With r²SCAN+rVV10, we obtain for the short-circuited TiN(111)/Pca2_1-HfO2(001)/TiN(111) heterostructure with each electrode terminated by its Ti plane (8 cation planes thick, rock-salt TiN strained to fit the film, abrupt single-domain model, polarization counted from cubic fluorite, with 1/2 O added and 1/2 H added for each outermost cation at its top interface, polarized toward the top interface, planes counted from the interface that the polarization points away from) (remark: not checked against measurements) an out-of-plane polar cation–anion displacement in cation layer 8 of 0.24 Å.